Computed values

| formula | symmetry | case | theory | result |
|---|---|---|---|---|
| Ba2Fe4OS5 | Pmc21 | - | DFT-r2SCAN | net moment 0.00 μB/atom |
| PtHfO4 | Imma | temperature: 300 | DFT-r2SCAN | lattice thermal conductivity along c at 300 K by the Boltzmann equation in r2SCAN 15.20 W/(m K) |
| K2HgGeTe4 | I-42m | - | DFT-r2SCAN | bulk modulus 19 GPa |
| MgIn2P12N22 | Pm | - | DFT-HSE06 | calculated band gap 2.31 eV |